Calculated properties

## lone Cu adatom at a square-microfaceted A step on Ag(111)
r2SCAN+rVV10 results
minimum Ag distance at the step's foot: 2.53 Å
atoms-in-molecules (Bader) charge at the step foot: 0.06 e
size of the Hirshfeld local spin moment at the step foot: 0.00 μB